phonons alone in PBEsol, at 300 K gives B₂LaN₂Th (space group #38) an electron mean free path at room temperature of 16.7 nm. phonons alone in PBEsol, at 300 K predicts that AlNi₂Sc (space group #225) has an electron mean free path at room temperature of 7.4 nm.